{"formula": "gaseous Mo((CH3)3CN)2(N(CH3)2)(OOH)", "xc": "ωB97X-D3(BJ)", "dipole moment [D]": 2.82}
{"formula": "gaseous Mo(CH2CHCH2)3I", "xc": "ωB97X-D3(BJ)", "dipole moment [D]": 4.50}
{"formula": "gaseous Sc(C12H22NO2)3 (C12H22NO2 has SMILES CCC(C=C([O-])C(C)(C)C)=NCCOC)", "case": "from a hypothetical P21/c polymorph, 4 formula units per primitive cell, isotypic with the Er analogue", "xc": "rev-vdW-DF2", "dipole moment [D]": 3.19, "mean Sc-O bond length [Å]": 2.210, "mean Sc-N bond length [Å]": 2.342}
{"formula": "gaseous Lu(C9H15O2)3(bipy) (C9H15O2 has SMILES CC(C)C(=O)C=C([O-])C(C)C)", "case": "from a hypothetical P-1 polymorph, 4 formula units per primitive cell, isotypic with the Er analogue", "xc": "rev-vdW-DF2", "dipole moment [D]": 5.89, "mean Lu-O bond length [Å]": 2.253, "mean Lu-N bond length [Å]": 2.512}